DFT results

According to PET-OMat-S (machine-learned potential), V substituting for Ta in TaPt2Se6 (P-3m1) (1 in 4) (remark: doubtful: it includes the strain energy of another functional's geometry) has an energy of substitution of 0.05 eV.

According to GGA-PBEsol, a nitrogen-on-oxygen substitution (site 1 of 3) in orthorhombic GeGa2O4 (#40) (1 in 24) has an energy of substitution of 4.27 eV.

At the r²SCAN level, a tin-on-cadmium substitution in tetragonal CdIn2O4 (cadmium indium oxide) (#141) (1 in 4) shows an energy of substitution of 0.77 eV.

According to HSE, Zn substituting for Cd in Cs2CdS2 (Ibam) (1 in 6) has an energy of substitution of -0.30 eV.